We ran r²SCAN+D3(BJ) on VPtS4 [Cm] (spins parallel) and found that its largest spin moment on one atom is 1.228 μB. When NpBr3 [No. 176] (+1.6% (0001) biaxial strain) is calculated with HSE03, the largest spin moment on one atom is 3.969 μB, the energy relative to the unstrained cell is 1.290 meV/atom and the mean in-plane stress, positive in tension is 0.418 GPa. When BaMn2F6 [No. 162] (spin-parallel state) is calculated with PBEsol+SOC, the largest spin moment on one atom is 4.548 μB and the largest orbital moment on one atom, in size is 0.000 μB. When Sr2UCu2S5 [No. 12] is calculated with HSE, the largest spin moment on one atom is 2.051 μB. We ran rSCAN on Tl2MnSnTe4 [I-42m] and found that its largest spin moment on one atom is 4.283 μB. We ran GGA-PBEsol on LiFeBr2I2 [No. 5] and found that its largest spin moment on one atom is 3.568 μB. When MnCr2O8 [No. 147] (120° spiral spin structure) is calculated with DFT-LDA, the largest spin moment on one atom is 2.175 μB and the energy relative to the parallel start is 4.523 meV per Mn atom. When Cs2LiCrH6 [No. 164] (in the ferromagnetic phase) is calculated with revTPSS, the largest spin moment on one atom is 2.928 μB.